Simulation summary

compound	system	method	remark	result
Ti substituting for Ni at the coincidence interface of NiAl(110) with Si-terminated 3C-SiC(111)	most stable site, one solute atom per 1.16 nm², matched at 10:14 surface cells, rotated by 10.9°, SiC strained by 1.4% and -0.6%	DFT (r2SCAN)	an idealized interface, with no sites tried inside the SiC	shortest Ti-C distance from the solute 2.37 Å; shortest Ti-Al distance from the solute 2.62 Å; shortest Ti-Si distance from the solute 2.63 Å; shortest Ti-Ni distance from the solute 2.79 Å; Bader charge of the Ti solute 1.04 e; Hirshfeld magnetic moment of the Ti solute 0.00 μB
Ti substituted for Si at the coincidence interface of tetragonal MoSi₂(110) and the Si-terminated 3C-SiC(111) surface	most stable site, one solute atom per 0.71 nm², matched at 4:9 surface cells, rotated by 0.1°, SiC strained by -2% and -2.3%	DFT (r2SCAN)	an idealized interface, with no sites tried inside the SiC	shortest Ti-C distance from the solute 2.39 Å; shortest Ti-Si distance from the solute 2.58 Å; shortest Ti-Mo distance from the solute 2.64 Å; Bader charge of the Ti solute 1.33 e; Hirshfeld magnetic moment of the Ti solute 0.00 μB; Voronoi volume of the Ti solute 14.2 Å³